Computed values

At the r2SCAN+rVV10 level, Bi₃AsTe₂ (space group C2/c, monoclinic) shows a minimum Bi–As interatomic distance of 2.94 Å and a minimum Bi–Te interatomic distance of 3.11 Å.
According to r2SCAN meta-GGA, Rb₂YNp₃O₁₂ (space group C2/m, monoclinic) has a minimum Np–O interatomic distance of 1.92 Å, a minimum Y–O interatomic distance of 2.24 Å and a minimum Rb–O interatomic distance of 3.11 Å.